{"compound": "Sr2VMoO6", "space_group": "Fm-3m", "method": "r2SCAN", "maximum local magnetic moment [Bohr magnetons]": 1.30, "Js [T]": 0.00, "magnitude of the spin polarization at the Fermi level [%]": 0.00, "energy by which FM order is favored over the best competing order [meV per magnetic atom]": -172}
{"compound": "magnesium carbide MgC", "space_group": "Fm-3m, No. 225", "method": "r2SCAN", "maximum local magnetic moment [Bohr magnetons]": 1.13, "Js [T]": 0.00, "magnitude of the spin polarization at the Fermi level [%]": 0.00, "energy by which FM order is favored over the best competing order [meV per magnetic atom]": -21.6}
{"compound": "CuBeF4", "space_group": "Pnma", "method": "r2SCAN+U+rVV10", "remark": "the magnetic order is undecided", "maximum local magnetic moment [Bohr magnetons]": 0.82, "Js [T]": 0.00, "energy by which FM order is favored over the best competing order [meV per magnetic atom]": 0.0}
{"compound": "Mn2Si", "space_group": "P-62m", "method": "r2SCAN", "maximum local magnetic moment [Bohr magnetons]": 3.25, "Js [T]": 1.79, "magnitude of the spin polarization at the Fermi level [%]": 35, "energy by which FM order is favored over the best competing order [meV per magnetic atom]": 84.7}
{"compound": "manganese tin nitride MnSnN2", "space_group": "Pna21, No. 33", "method": "r2SCAN", "maximum local magnetic moment [Bohr magnetons]": 3.88, "Js [T]": 0.00, "energy by which FM order is favored over the best competing order [meV per magnetic atom]": -153}
{"compound": "Fe2O3", "space_group": "C2/m", "measured": "Fe2O3 (maghemite (gamma)): saturation magnetisation = 0.478 T; Fe2O3 (α, corundum, R-3c): ordered moment = 5 μB (for Fe, approximate, neutron diffraction)", "method": "HSE06", "maximum local magnetic moment [Bohr magnetons]": 3.85, "Js [T]": 0.00, "energy by which FM order is favored over the best competing order [meV per magnetic atom]": -241}
{"compound": "lanthanum tungsten oxide La5W2O12", "space_group": "C2/m, No. 12", "method": "r2SCAN+U", "remark": "the magnetic order is undecided", "maximum local magnetic moment [Bohr magnetons]": 0.19, "Js [T]": 0.04, "energy by which FM order is favored over the best competing order [meV per magnetic atom]": 0.0}
{"compound": "Li6Mg3CrSi2O12", "space_group": "P1, No. 1", "method": "r2SCAN+U", "remark": "the magnetic order is undecided", "maximum local magnetic moment [Bohr magnetons]": 1.53, "Js [T]": 0.09, "energy by which FM order is favored over the best competing order [meV per magnetic atom]": 0.0}